Compound; Symmetry; Functional; Calculated VBM–CBM gap [eV]
Be4ScTe6; P-3m1, #164; DFT (r2SCAN); 0.00
Ti2(OH)2C; R-3m, #166; r2SCAN+D4; 0.00
CoIr2Zn; Fm-3m, #225; DFT (r2SCAN); 0.00
LiMg2Al2PTe4; P21; evGW0; 3.93
Rb2CaHgF6; P-3m1, #164; hybrid DFT (HSE06); 5.21
Mg5InGa6Al3Te20; C2, #5; hybrid DFT (HSE06); 2.00
CuMgBeInTe4; Pc, #7; hybrid DFT (HSE06); 1.87
MoGaAl; Fdd2, #43; hybrid DFT (HSE06); 0.00